Calculated properties

Formula	Symmetry	Method	Remark	Result
Br5In2K3	I4/mmm, tetragonal	TASK	-	hole mass (harmonic mean over directions) 0.561 m_e
Al4SSeTe2	R3m, rhombohedral	LDA	-	hole mass (harmonic mean over directions) 0.328 m_e
Ge2Si3Sn3	Cm, monoclinic	HSEsol	-	hole mass (harmonic mean over directions) 0.117 m_e; energy of mixing from Ge5Si3 and Sn5Si3 in the Cm structure 29.81 meV/atom
NaMoGa2F6	Fm-3m	r2SCAN	doubtful	hole mass (harmonic mean over directions) 7.093 m_e
SrZnO2 (strontium zinc oxide)	P3_121, trigonal	PBEsol	-	hole mass (harmonic mean over directions) 2.769 m_e; shear modulus (Hill average) 30.51 GPa; Young's modulus (Hill average) 83.13 GPa; elastic constant C11 148.5 GPa; elastic constant C12 94.51 GPa
BeSTe2Zn2	P6_3mc, hexagonal	PBEsol+D3(BJ)	-	hole mass (harmonic mean over directions) 0.282 m_e; shear modulus (Hill average) 30.23 GPa; Young's modulus (Hill average) 78.54 GPa; elastic constant C11 106.5 GPa; elastic constant C12 43.74 GPa
Br3ClOTlV	P1, triclinic	r2SCAN+rVV10	-	hole mass (harmonic mean over directions) 0.568 m_e
Ga4MgO8Zn	R3m, rhombohedral	r2SCAN+D3(BJ)-ATM	doubtful	hole mass (harmonic mean over directions) 2.151 m_e
AlI4LiNa2	I4/mmm, tetragonal	r2SCAN	-	hole mass (harmonic mean over directions) 0.186 m_e
Ag2MgS4Ti	I-42m, tetragonal	r2SCAN+D3(BJ)	-	hole mass (harmonic mean over directions) 2.049 m_e
Sr2PbO4	I4/mmm	MVS	-	hole mass (harmonic mean over directions) 1.470 m_e
Be4CdSe8Zn3	P1, triclinic	OFR2	-	hole mass (harmonic mean over directions) 0.424 m_e
Ga3BP4	Pmm2	LDA	-	hole mass (harmonic mean over directions) 0.229 m_e
Al2SeTe	R3m, rhombohedral	rev-vdW-DF2	-	hole mass (harmonic mean over directions) 0.332 m_e; shear modulus (Hill average) 15.77 GPa; Young's modulus (Hill average) 39.41 GPa; elastic constant C11 78.74 GPa; elastic constant C12 20.33 GPa
O5SbTa	P4/nmm, tetragonal	vdW-DF2	doubtful	hole mass (harmonic mean over directions) 2.886 m_e
K2Y2SeS3	Cm	r2SCAN	-	hole mass (harmonic mean over directions) 0.594 m_e; highest zone-centre vibration of the computed cell 267.9 cm⁻¹; energy of mixing from KYS2 and KYSe2 in the P-3m1 structure 4.537 meV/atom